| Crystal | Symmetry | System | Method | Remark | Defect formation enthalpy ΔH$_f$ [eV] |
|---|---|---|---|---|---|
| GeSi$_2$N$_4$ | P2$_1$/m, #11 | $\mathrm{V_{Ge}}^{×}$, vs. pure elements, 28 atoms/cell | AM05 | doubtful: it includes the strain energy of another functional's geometry | 8.92 |
| rhombohedral LN | R3c, #161 | $\mathrm{V_{Nb}}^{×}$, vs. pure elements, 40 atoms/cell | BLYP | doubtful: it includes the strain energy of another functional's geometry | 16.57 |
| Al$_3$Cu$_2$Co | P4/mmm, #123 | $\mathrm{Co_{Al}}^{×}$ (next to 6 Al and 8 Cu), vs. pure elements, 24 atoms/cell | MACE-MPA-0 (machine-learned potential) | - | 0.14 |
| TiHfCN | R3m | neutral C vacancy, 28-atom cell, from the pure elements | r2SCAN meta-GGA | - | 1.84 |